DFT results

With PBEsol, we obtain for Pt9AuSn2 [P4/mmm] (+2% biaxial strain in the (001) plane) a theoretical energy gap of 0.00 eV.
With LDA, we obtain for rhombohedral tungstia [R-3c] (remark: doubtful: it includes the strain energy of another functional's geometry) a formation energy per atom of -2.48 eV per atom. Experiment gives WO3 (monoclinic, P21/c) a formation enthalpy of -842.7 kJ/mol (298 K).